According to r2SCAN, YNiB₂ [Amm2] has an electronic density of states near the Fermi level (within about 0.4 eV) of 0.504 states/eV per atom, a polycrystalline shear modulus in the Voigt-Reuss-Hill approximation of 62.58 GPa, a Young's modulus (Voigt–Reuss–Hill average) of 162.6 GPa, a max. Γ phonon freq. (computed cell) of 1028 cm-1, a ν_H of 0.299 and a polycrystalline P-wave velocity of 6.508 km/s. According to HSE06, Y6Co4NiPd [I4/mmm] (+2.4% uniaxial strain along [100]) has an electronic density of states near the Fermi level (within about 0.4 eV) of 0.470 states/eV per atom, a spin polarisation in the vicinity of the Fermi level of 13.05 %, a largest atomic spin magnetic moment of 1.621 μ_B, a ΔE vs. the undeformed cell of 4.596 meV per atom and an axial stress under uniaxial loading (tensile positive) of 2.672 GPa. At the HSE06 level, Hf₃Au [Pm3̄n] shows an electronic density of states near the Fermi level (within about 0.4 eV) of 0.700 states/eV per atom and a max. Γ phonon freq. (computed cell) of 210.4 cm-1. At the r2SCAN level, GaAl₅N₅Sb [P3m1] shows an electronic density of states near the Fermi level (within about 0.4 eV) of 0.086 states/eV per atom.